Calculated properties

LMBJ gives Mn₂SrF₆ (space group P-31m, No. 162) a net magnetic moment μ of 1.1 μ_B/atom.

r²SCAN gives Ni₄Pd₄Fe (space group C2/m, No. 12) (biaxial ε∥ = -2%, (100) plane) a net magnetic moment μ of 0.9 μ_B/atom.

MN12-SX gives MgTaCo2 (space group Fm-3m) (on the lattice of MgTaIr2) a net magnetic moment μ of 0.4 μ_B/atom.

AM05+U gives cubic VCaO₃ a net magnetic moment μ of 0.2 μ_B/atom.